Calculated properties

Within DFT (PBEsol), ScPdZn in Cmcm is found to have a volume of 17 Å3/atom.
Measurements on bulk GaP (sphalerite, F-43m) find a band gap of 2.24 eV (298 K). Within DFT (PBE), the (0001) surface of GaP in R-3m (6.4 Å film) is found to have a computed energy band gap of 1.6 eV.
Within SevenNet-0 (machine-learned potential), a two-dimensional (2D) nanosheet of Hf2Zr2S4TeSe3 is found to have an alloy formation energy referenced to the corresponding HfZrS2Se2 and HfZrS2Te2 sheets of -11.40 meV per atom.
The (100) face of KMgBi in P4/nmm (slab thickness = 4.9 Å) was studied in PET-OMat-S (machine-learned potential), where its specific surface energy equals 0.3 J/m2.
The (001) face of MnP-type nickel monosilicide (slab thickness = 5.6 Å) was studied in SevenNet-l3i5 (machine-learned potential), where its specific surface energy equals 1.8 J/m2.
A sheet of WSeTe in P63mc (2 layers) was studied in rVV10, where its energy of cleavage equals 0.5 J/m2.
The (100) face of NbAs2 (niobium diarsenide) in C2/m (slab thickness = 12.3 Å) was studied in PET-OMAD-S+D3(BJ) (machine-learned potential), where its specific surface energy equals 2.2 J/m2.
Within SevenNet-0 (machine-learned potential), a neutral B-site vacancy in KBBF (KBe2BO3F2) in R32 (supercell size: 36 atoms, reference: pure elements) is found to have an E_f of 10.9 eV.
Cd3SSe2 in P-3m1 was studied in LDA (VWN) (remark: doubtful), where its mean density of states in a window of roughly ±0.4 eV centred on E_F equals 0.170 states/eV per atom.
Within r2SCAN+D4, the (11-20) face of 2H-copper indium oxide in P63/mmc (slab thickness = 8.4 Å) is found to have an E_vac − E_CBM of 4.2 eV.
Within DFT (PBEsol), a Zr-on-Ta substitution in TaNbN2 in Imm2 (substitution level 1/9) (remark: doubtful) is found to have a net spin magnetic moment per cell of 0.002 μB and a maximum site-projected spin moment of 0.000 μB.
Within PBEsol+D3, Ga5AlP3N3 in Cm (remark: doubtful: it includes the strain energy of another functional's geometry) is found to have a mixing energy relative to Ga5AlN6 and Ga5AlP6 in the Cm structure of 158.0 meV per atom.
Within DFT (PBEsol), CsNaAu2 in P4/mmm is found to have a mean density of states in a window of roughly ±0.2 eV centred on E_F of 0.088 states/eV per atom.
Ga4AsP3 in P-43m was studied in PET-OMAD-S (machine-learned potential), where its polycrystalline transverse sound velocity equals 3.056 km/s and its Debye temperature (elastic) equals 368.2 K.
A neutral P-site vacancy (site 2 of 3) in Al4P3As in R3m (supercell size: 32 atoms, reference: pure elements) was studied in PBEsol+D3(BJ) (remark: doubtful: it includes the strain energy of another functional's geometry), where its E_f equals 4.3 eV.
A Te-on-Bi substitution (next to 1 Al and 3 In) in InAlPBi in Pm (substitution level 1/8) was studied in r2SCAN meta-GGA, where its cell parameter a equals 6.147 angstrom, its lattice parameter b equals 4.285 angstrom, its unit-cell parameter c equals 8.659 angstrom, its mean dopant-site bond length (CN = 4) equals 2.857 angstrom and its relative change in mean atomic volume equals 0.077 %.